Zr2FeCo [P4/mmm]; r2SCAN meta-GGA; mean Zr Bader volume: 14.4 Å³; mean Fe Bader volume: 18.3 Å³; mean Co Bader volume: 18.4 Å³
FrCdCmSe3 [Cmcm]; r2SCAN+rVV10; number of electrons in occupied 4d states per Cd atom: 10; occupied Cd 4d band center relative to the valence band maximum: -8.04 eV; number of electrons in occupied 6d states per curium atom: 1.9; number of electrons in occupied 5f states per curium atom: 7.2; occupied Cm 5f band center relative to the VBM: -2.48 eV; number of electrons in occupied 4p states per Se atom: 4.9